First-principles data

Compound  System  Functional  Remark  Apparent activation energy relative to the gas-phase reactant [eV]
reaction Ir(C2H4)2(Cp)* → Ir(C2H4)2* + (Cp)* on Ir(111) precovered with 1.9 (Cp) per nm²  lateral cell area: 1.61 nm²  rev-vdW-DF2  this method missed its lab check on clean surfaces' barriers; the layer has a lower arrangement that the search missed; the path may rise further; any barrier to entering the layer is left out; only an estimate, as no saddle converged  0.02